AlCuO6Ti2 in R3, -0.75% (0001) biaxial strain
functional: GGA-PBEsol
lowest zone-center optical phonon frequency (negative if imaginary): 92.37 cm⁻¹

Si4Ti3W in Pmm2
functional: PET-MAD-S 1.6 (machine-learned potential)
lowest zone-center optical phonon frequency (negative if imaginary): 65.61 cm⁻¹